DFT results

Formula	Space group	System	Method	E_vac − E_F [eV]
Sc3Sn7	Cmmm	(130) surface	r²SCAN	4.28